Calculated properties

crystal; space group; system; theory; remark; result
hexagonal lanthana; -; Ni_La defect, μ_tot(q = -1) = 2 μB, μ_tot(q = -2) = 1 μB, q = -2 in a metastable atomic configuration; DD-r²SCAN; "it has rearranged away from the named sites; such values missed their lab check"; vertical defect-to-conduction-band transition energy, initial charge -2 3.11 eV
m-zirconium dioxide; -; Nᵢ defect, μ_tot(q = +4) = 1 μB, μ_tot(q = +3) = 0 μB, q = +3 in a metastable atomic configuration; r²SCAN; "one charge is never the lowest (negative U); the host also self-traps holes; such energies were too low in their lab check"; vertical photoionisation energy for hole release from charge state +4 1.78 eV
monoclinic hafnia; -; (Si_Hf–V_O) defect complex, at the O site with 3 Hf neighbors (average distance 2.08 Å), spin moment 1 μB in the -1 charge state and 0 μB in the -2 charge state; HISS; such values missed their lab check; vertical defect-to-conduction-band transition energy, initial charge -2 1.46 eV
beta-silicon nitride; No. 176; (O_N–Hᵢ) defect complex, at the N site with 3 Si neighbors (average distance 1.73 Å), spin moment 0 μB in the +2 charge state and 1 μB in the +1 charge state; r²SCAN; "one charge is never the lowest (negative U); the pair isn't bound at some charges; such energies were too low in their lab check"; "vertical defect-to-conduction-band transition energy, initial charge +1 3.60 eV; vertical luminescence energy for valence-band hole capture, initial defect charge +1 1.39 eV"